AlVCl4I2 (space group C2/m); r2SCAN+rVV10; average of the 4 shortest interatomic distances from the Al site 2.312 angstrom